Simulation summary

At the DFT (LDA) level, Hg2ZnTe3 (space group Imm2, #44) (ε_[010] = +2%, uniaxial) shows a mean atomic volume of 31.8 A^3/atom.
According to PBE+D3(BJ), HgZnS2 (space group R3m, #160) (+1% (0001) biaxial strain) has a mean atomic volume of 22.8 A^3/atom.